{"compound": "water-solvated [Pt(C2H4NO2)2] complex", "system": "square planar, singlet, ligand bound by 2 amine N and 2 carboxyl O; ligand, in any protonation state: glycinate", "method": "ωB97M-V/SMD//B3LYP-D4 with no outer waters", "partial charge on Pt from IAO population analysis [e]": 0.80, "mean intrinsic atomic orbital charge per glycinate ligand [e]": -0.40, "IAO partial charge of the most positively charged hydrogen atom [e]": 0.355}